First-principles data

BaRh2Sn2 (P4/nmm, tetragonal) by r²SCAN → N(EF) 0.67 per eV per atom